Calculated properties

baddeleyite-type hafnium(IV) oxide, nearest-neighbor In_{Hf}–V_{O} pair, O sublattice position coordinated by 3 Hf atoms, mean separation 2.08 Å, total spin magnetization 0 μB (charge state +1), 1 μB (charge state 0) / HSE06 (remark: one charge is never the lowest (negative U)) / transition level above valence band (+1/0): 3.80 eV / transition level below conduction band (+1/0): 1.92 eV
3C-SiC (space group F-43m), Sc on C's site / G0W0 from r2SCAN + r2SCAN relaxation energies (remark: less sure for a partly filled d or f shell; a charge may not be stable; an unsure finite-size correction; not converged with the cell's size; not checked against measurements) / transition level above valence band (+4/+3): 0.14 eV
2H-tungsten(IV) selenide (space group P63/mmc, #194), point defect Zr_{W} / DD-RSH-CAM (remark: less sure for a partly filled d or f shell) / transition level above valence band (-1/-2): 0.75 eV / transition level below conduction band (-1/-2): 0.76 eV
FeSi-type ruthenium monosilicide, point defect Ni_{i} / DD-RSH-CAM (remark: an unsure finite-size correction; a lower state may be missing; spin-orbit coupling matters here, and is left out; less sure for a partly filled d or f shell; this method missed its lab check) / transition level above valence band (+1/0): 0.17 eV / transition level below conduction band (+1/0): 0.30 eV
aluminium nitride (AlN), point defect Ni_{Al}, spin magnetic moments of 2 and 3 μB in charge states +1 and 0, respectively / HISS (remark: this method missed its lab check) / transition level above valence band (+1/0): 0.41 eV / transition level below conduction band (+1/0): 6.21 eV
Mo monovacancy in a freestanding 2H-phase MoS2 monolayer / r2SCAN+rVV10 (remark: such values missed their lab check) / transition level above valence band (+1/0): -0.05 eV / transition level below conduction band (+1/0): 1.82 eV / transition level relative to the vacuum level (+1/0): -6.21 eV / transition level above valence band (0/-1): 0.98 eV / transition level below conduction band (0/-1): 0.78 eV / transition level relative to the vacuum level (0/-1): -5.18 eV
vacant S site in a free-standing single puckered layer of GeS / r2SCAN+rVV10 + spin-orbit coupling (remark: such values missed their lab check) / transition level above valence band (+1/0): 0.04 eV / transition level below conduction band (+1/0): 1.92 eV / transition level relative to the vacuum level (+1/0): -5.30 eV / transition level above valence band (0/-1): 1.75 eV / transition level below conduction band (0/-1): 0.21 eV / transition level relative to the vacuum level (0/-1): -3.59 eV
tungstenite (tungsten(IV) sulfide) (space group P63/mmc, #194), point defect Ge_{S} / r2SCAN+rVV10 with HSE06 band edges / transition level above valence band (-1/-2): 1.04 eV / transition level below conduction band (-1/-2): 0.54 eV
germanium (Ge), point defect Mn_{i} / HSE06 (remark: an unsure finite-size correction; a lower state may be missing; spin-orbit coupling matters here, and is left out; less sure for a partly filled d or f shell; this method missed its lab check) / transition level above valence band (+2/+1): 0.47 eV / transition level below conduction band (+2/+1): 0.29 eV
carbon (C) (space group Fd-3m, #227), point defect Cl_{C}, ground-state structure at each charge state q / r2SCAN (remark: the spin is unsure) / transition level above valence band (+1/0): 2.06 eV / pressure coefficient of the transition level's height above the valence band (+1/0): 5 meV/GPa / pressure coefficient of the transition level's depth below the conduction band (+1/0): 0 meV/GPa
interstitial Co in a-SiCN:H with 39 at.% H, mean over the most stable site of each cell / PBEsol on r2SCAN geometries (remark: not checked against measurements; the glass is a bond-switching model; charge or spin leaves the guest in some cells; this method may prefer other sites; inside a band) / transition level above valence band (+3/+2): -1.17 eV
interstitial Sn in a-SiCN:H with 39 at.% H, mean over the most stable site of each cell / HSE06 on r2SCAN geometries (remark: not checked against measurements; the glass is a bond-switching model) / transition level above valence band (+2/0): 1.45 eV
Al7BN8 (space group Cm), vanadium (V, which isn't a vacancy) on Al's site, an ordered alloy, on the 4b site with 4 N neighbours at a mean 1.90 Å / r2SCAN with HSE06 band edges (remark: less sure for a partly filled d or f shell; a charge may not be stable; the carriers may be the host's own; the host's gap may be too narrow; this method missed its lab check) / transition level above valence band (-1/-2): 4.82 eV / transition level below conduction band (-1/-2): 0.26 eV
neighbouring pair of Se vacancies in one Se sublayer of free-standing monolayer 1T-PtSe2 / rev-vdW-DF2 (remark: an unsure charge correction; such values missed their lab check) / transition level above valence band (+2/+1): -0.62 eV / transition level below conduction band (+2/+1): 1.93 eV / transition level relative to the vacuum level (+2/+1): -6.49 eV
trigonal tellurium, point defect F_{i} / HSE06 (remark: an unsure finite-size correction; a lower state may be missing; spin-orbit coupling matters here, and is left out; this method missed its lab check) / transition level above valence band (+1/-1): 0.37 eV / transition level below conduction band (+1/-1): 0.35 eV
ScAl7N8 (space group Cm, #8), point defect C_{N}, ordered alloy, Wyckoff position 4b coordinated by 3 Al and 1 Sc atoms at 1.91 Å on average / r2SCAN with HSE06 band edges (remark: an unsure finite-size correction; the host's gap may be too narrow; this method missed its lab check) / transition level above valence band (+4/+3): 0.57 eV / transition level below conduction band (+4/+3): 4.78 eV / transition level above valence band (+3/+1): 0.74 eV / transition level below conduction band (+3/+1): 4.60 eV
anatase (titanium(IV) oxide), nearest-neighbor Al_{Ti}–N_{O} pair, ground-state structure at each charge state q / r2SCAN (remark: not checked against measurements) / transition level above valence band (+4/+1): 1.48 eV / pressure coefficient of the transition level's height above the valence band (+4/+1): -16 meV/GPa / pressure coefficient of the transition level's depth below the conduction band (+4/+1): 12 meV/GPa
an extra Al atom in organosilicate glass (SiCOH) with one methyl group to three Si, mean over cells' lowest sites / r2SCAN+rVV10 on r2SCAN geometries (remark: not checked against measurements; the glass is a bond-switching model) / transition level above valence band (+2/+1): 0.71 eV / transition level above valence band (+1/0): 4.52 eV
α-quartz silicon(IV) oxide (space group P3221, #154), point defect Br_{O}, spin magnetic moments of 0 and 1 μB in charge states +1 and 0, respectively / HISS (remark: this method missed its lab check) / transition level above valence band (+1/0): 6.27 eV / transition level below conduction band (+1/0): 2.71 eV
cubic ceric oxide, point defect Mo_{Ce} / HSE06 (remark: less sure for a partly filled d or f shell; r2SCAN misplaces the host's 4f levels; the host's gap may be too narrow) / transition level above valence band (+2/+1): 3.05 eV / transition level below conduction band (+2/+1): 0.58 eV / transition level above valence band (+1/0): 3.41 eV / transition level below conduction band (+1/0): 0.21 eV
hafnium zirconate (HfZrO4) (space group Pc, #7), nearest-neighbor W_{Hf}–V_{Zr} pair, atomically ordered alloy, global-minimum geometry for each charge state q / r2SCAN (remark: not checked against measurements) / transition level above valence band (-2/-3): 2.96 eV / pressure coefficient of the transition level's height above the valence band (-2/-3): -1 meV/GPa / pressure coefficient of the transition level's depth below the conduction band (-2/-3): 14 meV/GPa
single N-for-O substitution in a low-density model of amorphous InGaZnO4 at 5.53 g/cm³, O site with d(O–Ga) = 1.90 Å and d(O–In) = 2.25, 2.25, 2.32 Å in the defect-free cell / r2SCAN (remark: a learned potential made the glass; not checked against measurements, and a related check on crystals missed; one site in one model) / transition level above valence band (+1/-1): 0.72 eV
wurtzite GaN (space group P63mc), interstitial Si / r2SCAN with HSE06 band edges (remark: a lower state may be missing; an unsure finite-size correction; the host's gap may be too narrow) / transition level above valence band (+4/+2): 1.49 eV / transition level below conduction band (+4/+2): 1.73 eV
orthorhombic germanium(II) selenide, point defect N_{i} / HSE06 (remark: a lower state may be missing; this method missed its lab check) / transition level above valence band (+1/-1): 0.19 eV / transition level below conduction band (+1/-1): 1.16 eV
zinc-blende InP (space group F-43m), O on P's site next to a vacancy of In, in its lowest form at each charge / HSE06 / transition level above valence band (-1/-2): 0.68 eV / pressure coefficient of the transition level's height above the valence band (-1/-2): -32 meV/GPa / pressure coefficient of the transition level's depth below the conduction band (-1/-2): 120 meV/GPa
rutile SnO2 (space group P42/mnm), interstitial Ag / DD-RSH-CAM (remark: a lower state may be missing; less sure for a partly filled d or f shell; the host's gap may be too wide; this method missed its lab check) / transition level above valence band (+3/+2): 0.98 eV / transition level below conduction band (+3/+2): 3.16 eV / transition level above valence band (+2/+1): 2.19 eV / transition level below conduction band (+2/+1): 1.95 eV
elemental silicon (Si), nearest-neighbor Pt_{Si}–Sn_{Si} pair, spin magnetic moments of 0 and 1 μB in charge states 0 and -1, respectively / DD-r2SCAN (remark: the spin is unsure) / transition level above valence band (0/-1): 0.95 eV / transition level below conduction band (0/-1): 0.20 eV
alpha-aluminum(III) oxide (space group R-3c, #167), point defect Ta_{i} / HSE06 (remark: a lower state may be missing; spin-orbit coupling matters here, and is left out; less sure for a partly filled d or f shell; the host's gap may be too narrow; this method missed its lab check) / transition level above valence band (-2/-3): 7.71 eV / transition level below conduction band (-2/-3): 0.40 eV
tetragonal lead(II) titanate, point defect Cr_{i} / DD-RSH-CAM (remark: a lower state may be missing; less sure for a partly filled d or f shell; an unsure finite-size correction; this method missed its lab check) / transition level above valence band (+6/+3): 0.33 eV / transition level below conduction band (+6/+3): 3.55 eV
zinc blende SiGe, point defect Mn_{i}, atomically ordered alloy, global-minimum geometry for each charge state q / DD-r2SCAN (remark: the spin is unsure; not checked against measurements) / transition level above valence band (+1/0): 0.79 eV / pressure coefficient of the transition level's height above the valence band (+1/0): -23 meV/GPa / pressure coefficient of the transition level's depth below the conduction band (+1/0): 6 meV/GPa
cristobalite-like germanium(IV) selenide (space group I-42d, #122), point defect Sn_{Se} / DD-RSH-CAM / transition level above valence band (+2/0): 0.88 eV / transition level below conduction band (+2/0): 1.99 eV / transition level above valence band (0/-2): 2.10 eV / transition level below conduction band (0/-2): 0.77 eV
zinc-blende ZnSe (space group F-43m), As on Zn's site / r2SCAN with HSE06 band edges (remark: a charge may not be stable; the host's gap may be too narrow) / transition level above valence band (+2/+1): 0.08 eV / transition level below conduction band (+2/+1): 2.34 eV